Calculated properties

According to r²SCAN ΔSCF, an O atom (neighbours In at 2.12 Å (which has 5 O), In at 2.13 Å (5 O), In at 2.18 Å (5 O)) in amorphous oxide of In and Zn in the atomic ratio 2:1 (pristine structure from quench run 5) (remark: not checked against measurements; a learned potential made the glass) has an O 1s binding energy relative to the average for oxygen in the defect-free film of 0.19 eV.

According to DFT-r2SCAN, interstitial H at the Σ5 (210)[001] symmetric tilt grain boundary in fcc Cu (one H atom per 0.14 nm² of boundary, pulled along its normal at 0 K with the lateral lattice held, 30-site bicrystal 3.6 Å across at its narrowest with boundaries 12 Å apart, strain counted from the clean bicrystal's length, tension positive) (remark: not fully relaxed) has a stress along the loading direction at 12.75% strain of 9.7 GPa, a stress along the loading direction at 13.5% strain of 9.1 GPa and a stress along the loading direction at 15% strain of 9.7 GPa.

At the HSE06 on r²SCAN geometries level, bulk AlP (F-43m) in which Mg substitutes for 6.25% of the Al (N_Mg = 1.5×10²¹ cm⁻³) (regularly spaced neutral dopants, constrained to the pristine r2SCAN cell, no SO coupling) (remark: not checked against measurements) shows a rigid-band EV − EF of the undoped host at the same hole density of 0.216 eV and a density of states at EF with the host bands unperturbed and EF shifted to give the same hole concentration of 1e+22 per eV per cm³.

At the r²SCAN-D4/SMD//B3LYP-D4 level, the cleavage of the Zr–O bond by HF in water for the Zr(OH)3-OZr(OH)3 cluster model of ZrO2 (microsolvated by 2 additional H2O, etchant at 1 M, associative route (new group binds the metal first), not the lowest identified) (remark: this method missed its lab check; the metal has fewer neighbors than in many solids, so may react far more easily than its film; the metal may hold too few waters; ωB97M-V's barriers on metals are below measured ones; forms with a further bridge, which can be much lower, were left out) shows a free energy of activation ΔG_act (25 °C, max. rise from reactants or any prior minimum) of 45.7 kJ mol⁻¹.

At the DFT-r2SCAN level, V_Al near the Al2O3/Al0.25Ga0.75N(0001) interface (3.4 Å deep in Al0.25Ga0.75N from interface 1, the Ga-polar (0001) face of Al0.25Ga0.75N in contact with Al2O3, 4-fold N coordinated) (remark: one site in one model; a metastable level in HSE06; the defect moves or rebonds away from this site; the same calculation in HSE06 missed its lab check) shows a +3/+2 CTL relative to the Al0.25Ga0.75N VBM of 0.52 eV.

According to transition-state theory with Eckart tunneling on PBE0-D3(BJ)//ωB97X-D3(BJ), the gas-phase protolysis Pt(acac)2 + H2O2 → Pt(acac)(OOH) + Hacac (Hacac: acetylacetone (enol), acac: acetylacetonate) (remark: the same calculation in ωB97M-V missed its lab check on rates; in ωB97M-V at 300 °C it's limited by the products' separation, so only an upper bound; part of the path wasn't followed, so the barrier may be higher; a far lower saddle may exist; a second search found a slower path, over a saddle) has a log10 of the bimolecular rate constant in cm³/(molecule·s) at 100 °C (high-pressure limit) of -25.5, a log10 of the bimolecular rate constant in cm³/(molecule·s) at 200 °C (high-pressure limit) of -21.5, a log10 of the bimolecular rate constant in cm³/(molecule·s) at 300 °C (high-pressure limit) of -19.0 and a log10 of the bimolecular rate constant in cm³/(molecule·s) at 400 °C (high-pressure limit) of -17.3.

At the r²SCAN-D4/SMD//B3LYP-D4 with no outer waters level, the aqueous conversion of [Ba(HO2)(OH)(H2O)6] (distorted square antiprismatic, singlet, ligand bound by 1 OH, protonated at coordinated O) to [Ba(HO2)(OH)(H2O)4] (capped trigonal prismatic, singlet, ligand bound by 1 O and 1 OH, protonated at coordinated O) (balanced by liquid water; ligand, in any protonation state: peroxide) (remark: not checked against measurements) shows a standard Gibbs free energy change at 25 °C of 2.4 kJ mol⁻¹.

According to rev-vdW-DF2, CoCl2* → CoCl* + Cl* on I-precovered, Si-terminated CoSi2(111) (6.3 I/nm²) (periodic surface cell of 1.12 square nanometres) (remark: this method missed its lab check on clean surfaces' barriers; the layer has a lower arrangement that the search missed; the saddle has no imaginary mode on a rigid slab; counts from the reactant's rearranged layer; the top may be too high, as its layer is in a higher form than the reactant's) has a reverse activation barrier from the separately adsorbed products of 1.39 eV, an ETS relative to the gas-phase reactant of -1.84 eV and a ΔΔE_TS (covered − clean, each vs. gas phase) of 1.47 eV.

According to r²SCAN with a full core hole, an O atom (neighbours Zn at 1.93 Å (which has 4 O), Zn at 1.99 Å (4 O), Zn at 2.00 Å (4 O), Zn at 2.05 Å (4 O)) in In-Ga-Zn oxide (amorphous, 1:1:4 metal atomic ratio) (undefected host, quenched structure no. 6, broadening width 1 eV, energies corrected to reproduce the experimental peak in ZnO) (remark: not checked against measurements; a learned potential made the glass) has a σ_peak (O K-edge absorption, 1st of 2 peaks) of 1.28 Mb and an O K-edge absorption cross section at the 2nd of 2 peaks of 0.41 Mb.

At the r²SCAN+rVV10 level, the band of the Si-O stretch of O bonded to Hf and Si (one mode per cell) at the reacting site after the step Hf-O-H* + Ti(OMe)4 → Hf-O-Ti(OMe)3* + MeOH (earlier: HfCl4 binds at O-H and loses Cl as HCl, then H2O replaces the grafted group's Cl with OH, releasing HCl (three times)) on α-cristobalite SiO2(101) surface with 4.9 single silanol groups per nm² (slab model with a cell area of 1.6 nm²) (remark: the product may have lower forms) shows a bond length averaged over the stretching bonds of 1.601 Å, a Cartesian interatomic force constant along the bond of 27.6 eV/Å² and a fraction of the band's vibrational character from the assigned motion of 53 %.

At the PBEsol on HSE06 geometries level, interstitial H (charge -1; 4.1 Å into the amorphous SiO2 from the interface; nearest its centre are H at 0.0 Å, Si at 1.5 Å and O at 2.5 Å) in a stack of m-HfO2(001) on a-SiO2 (remark: atoms' shifts narrowly missed their lab check; one small model of the interface) shows a defect-induced initial-state Si 2p core-level shift for one atom 1.5 Å from the defect center of -0.75 eV, a defect-induced initial-state O 1s binding-energy shift averaged over 3 atoms 2.5 Å from the defect center of -0.43 eV, a defect-induced initial-state O 1s core-level shift for one atom 2.6 Å from the defect center of -0.01 eV, a defect-induced initial-state O 1s core-level shift for one atom 2.9 Å from the defect center of 0.00 eV, a defect-induced initial-state Si 2p core-level shift for one atom 3.1 Å from the defect center of -0.01 eV and a defect-induced initial-state O 1s core-level shift for one atom 3.2 Å from the defect center of 0.03 eV.

According to harmonic transition-state theory on r²SCAN+rVV10//rev-vdW-DF2, the dissociation of adsorbed SiICH2CHCH2 into adsorbed CH2CHCH2 and SiI on Ni/Si-terminated NiSi(010) (lattice parameters b < a < c) (remark: the same calculation in rev-vdW-DF2 missed its lab check on barriers; the saddle has no imaginary mode on a rigid slab; the barrier may be too low, as DFT didn't follow the whole path) has a log10(kf/s⁻¹) at 200 °C of 0.2, a log10(kf/s⁻¹) at 300 °C of 2.4, a log10(kf/s⁻¹) at 400 °C of 4.0 and a log10 kb (s⁻¹ per site, unit coverages) at 300 °C of 2.1.